PbSi4C5 [R3m, #160]; SevenNet-l3i5 (machine-learned potential); E_f 0.23 eV/atom
Bi3Te2Se [P3m1], -1.6% biaxial strain in the (0001) plane; GFN1-xTB (tight binding); total energy per atom referenced to zero strain 2.647 meV/atom; direction-averaged in-plane stress σ_ip (positive for tension) -0.886 GPa